Computed values

MEAM (force field) predicts that L12 Co3Pd has a volume of 12.3 Å³ per atom.

PBE+D3(BJ) predicts that a sheet of BiSbSTe2 [R3m] (2 layers) has a computed smallest direct gap of 0.476 eV.

PBEsol predicts that an ultrathin sheet of BiSbSe2Te (remark: doubtful: it includes the strain energy of another functional's geometry) has a formation energy of -0.21 eV per atom.

HSE06@PBE gives a neutral vacant O site in scheelite HfGeO4 (24-atom host supercell) a computed widest gap near the Fermi level of 4.103 eV and a computed gap between filled and empty levels of 4.103 eV.